According to r2SCAN, the (013) face of Zn5MnZr6 (space group Immm) (non-spin-polarized) has a vacuum work function of 3.55 eV.